Compound; System; Theory; Remark; Result
C-doped GaAs (F-43m, 6.9×10²⁰ cm⁻³, 3.12% of Ga sites substituted); periodic dopants in the neutral charge state, lattice vectors of the r2SCAN-relaxed undoped host, spin-orbit effects omitted; HSE06 on r2SCAN geometries; not checked against measurements; calculated band gap of the pristine host 1.304 eV
4H-SiC (P63mc) with a substitutional Te concentration of 1.3×10²¹/cm³ (2.78% of C lattice sites); periodic array of neutral dopants, site beside 4 Si (hexagonal), at the undoped r2SCAN lattice, site symmetry m, no spin-orbit coupling; HSE06 on r2SCAN geometries; not checked against measurements; calculated band gap of the pristine host 3.137 eV
4H-SiC (P63mc) with a substitutional Bi concentration of 1.3×10²¹/cm³ (2.78% of Si lattice sites); periodically repeated neutral dopants, k site coordinated by 4 C, r2SCAN lattice constants of the pristine host, site symmetry 3m, no SOC; TASK on r2SCAN geometries; not checked against measurements; calculated band gap of the pristine host 2.955 eV
Ti-doped SnO2 (P42/mnm, 3.12% of Sn sites substituted, 8.6×10²⁰ cm⁻³); periodic dopants in the neutral charge state, lattice vectors of the r2SCAN-relaxed undoped host, spin-orbit effects omitted; TASK on r2SCAN geometries; not checked against measurements; "calculated band gap of the pristine host 2.652 eV; calculated doped-supercell band gap (filled to empty bands, sampled k-points) 2.731 eV"
4H-SiC (P63mc) with a substitutional N concentration of 3.0×10²¹/cm³ (6.25% of C lattice sites); periodically repeated neutral dopants, k site coordinated by 4 Si, r2SCAN lattice constants of the pristine host, site symmetry 3m, no SOC; r2SCAN meta-GGA; not checked against measurements; calculated band gap of the pristine host 2.605 eV
2H-MoTe2:As (P63/mmc, [As] = 5.4×10²⁰ cm⁻³, 2.08% of Te sites); non-SOC calculation, bulk layered phase, ordered array of charge-neutral dopants, undoped lattice constants from r2SCAN+rVV10; TASK on r2SCAN+rVV10 geometries; not checked against measurements; calculated band gap of the pristine host 1.085 eV
4H polytype of SiC (P6₃mc) in which phosphorus occupies 0.781% of the silicon sites (3.8×10²⁰ dopants per cm³); periodically repeated neutral dopants, k site coordinated by 4 C, r2SCAN lattice constants of the pristine host, site symmetry 3m, no SOC; r2SCAN meta-GGA; not checked against measurements; calculated band gap of the pristine host 2.605 eV
4H-SiC (P63mc) with a substitutional B concentration of 1.3×10²¹/cm³ (2.78% of Si lattice sites); ordered array of neutral impurities on hexagonal (h) sites, 4 nearest-neighbor C, pure host's r2SCAN lattice, local symmetry 3m, spin-orbit coupling neglected; r2SCAN meta-GGA; not checked against measurements; calculated band gap of the pristine host 2.605 eV
InGaZnO4 (R3m) with W on 11.1% of the In sites (1.4×10²¹ cm⁻³); crystal with Ga and Zn in separate layers, periodic array of neutral dopants, at the undoped r2SCAN lattice, site symmetry m, no spin-orbit coupling; HSE06 on r2SCAN geometries; not checked against measurements; calculated band gap of the pristine host 2.995 eV
antimony-doped Si3Ge (P-4m2) containing 2.5×10²⁰ cm⁻³ of substitutional Sb_Ge (2.08% of that sublattice); ordered alloy phase, periodic dopants in the neutral charge state, undoped r2SCAN lattice vectors, spin-orbit effects omitted; r2SCAN meta-GGA; not checked against measurements; calculated band gap of the pristine host 0.553 eV
crystalline InP (F-43m) containing 6.25 Sn_In impurities per hundred In sites (1.2×10²¹ cm⁻³); neutral dopants in a periodic supercell, lattice constants fixed at the undoped r2SCAN+rVV10 values, without SOC; TASK on r2SCAN geometries; not checked against measurements; calculated band gap of the pristine host 1.814 eV
4H-SiC (P63mc) with a substitutional In concentration of 1.0×10²¹/cm³ (2.08% of Si lattice sites); ordered array of neutral impurities on hexagonal (h) sites, 4 nearest-neighbor C, pure host's r2SCAN lattice, local symmetry 3m, spin-orbit coupling neglected; r2SCAN meta-GGA; not checked against measurements; calculated band gap of the pristine host 2.605 eV